Computed values

a Ge dangling bond (backed by three O) with added F near the interface of GeO2 on Ge(001), 3.6 Å into the amorphous GeO2 from interface 2; HSE06 hybrid DFT (remark: one site in one model; the site was built around H, so may be tight; a lower structure may be missing; not checked against measurements); F passivation (binding) energy vs. interstitial F at 4.5 Å depth in amorphous GeO2, EF − EV = 0 in Ge, positive if bound 2.47 eV; F binding energy (positive if bound) relative to interstitial F 4.5 Å into amorphous GeO2, Fermi level at the CBM of Ge 1.78 eV